* Sb3Te2 in #166: MGGAC calculated VBM–CBM gap 0.00 eV
* CdSn in #221, lattice fixed to that of InSn: HSE06 D(E) averaged from about 0.2 eV below to about 0.2 eV above E_F 0.429 states/eV per atom, avg. Fermi velocity v_F 13.92 10⁵ m/s
* AgGe2LaMg in #22: LDA D(E) averaged from about 0.4 eV below to about 0.4 eV above E_F 0.435 states/eV per atom
* CuHfPSi in #129: PBEsol D(E) averaged from about 0.2 eV below to about 0.2 eV above E_F 0.164 states/eV per atom, modulus of rigidity (Hill average) 99.68 GPa, E_Hill 246.7 GPa, c11 296.4 GPa, c12 102.7 GPa, c13 97.78 GPa
* AlCdIr2 in #123: HSE06 E_form -0.54 eV per atom
* Cs3SbS3 in R3m: PBEsol (remark: without LO-TO splitting) highest-frequency Γ mode without LO–TO splitting 330 cm^-1
* O8Se3Te in #40: PET-OMat-S+D3(BJ) (machine-learned potential) (remark: without LO-TO splitting) highest-frequency Γ mode without LO–TO splitting 861 cm^-1
* K2PI5 in I4mm: r²SCAN harmonic average of the effective mass of holes over crystal directions 1.370 m0